At the r2SCAN+U level, HfV2O5 [Cc] shows a magnetic moment of 0.00 μB/atom.